Calculated properties

With HSE, we obtain for the Mn-B pair (Mn_Ga–B_Ga) in wurtzite GaN (space group P63mc) (charge +2, spin 1, about Cs symmetry, nucleus: Ga with 4 N at 1.92 to 2.00 Å, 3.16 Å from the atom with the most spin, mean of 2 alike) (remark: the isotropic part lacks core polarization) a ⁶⁹Ga isotropic hyperfine coupling of 33.3 MHz and a b(⁶⁹Ga) (axial hf term, A∥ = a + 2b) of 2.00 MHz.